formula & space group & theory & volume [Å³/atom] \\
\hline
Cu4BrCl3 & #215 & PBE+SOC & 21 \\
Al2In3BP3Sb3 & #157 & PET-OMat-S (machine-learned potential) & 26 \\
Fe2Cu4PtNi & Amm2 & DFT-r2SCAN & 12 \\
InMgPO5 & #14 & DFT-r2SCAN & 13 \\
NaRb3 & #225 & DFT-PBEsol & 70 \\
orthorhombic magnesium silicon nitride & #33 & PET-OMAD-S (machine-learned potential) & 11 \\
HfTiN & Pmn21 & DFT-PBE & 14 \\
NiCo2Ti3Si3 & #38 & DFT-PBE & 13 \\